First-principles data

At the r²SCAN+D3(BJ) level, ordered Ga₀.₅Al₀.₅P₀.₂₅Sb₀.₇₅ [Pmm2, orthorhombic] shows a cell volume per atom of 26.3 A^3/atom.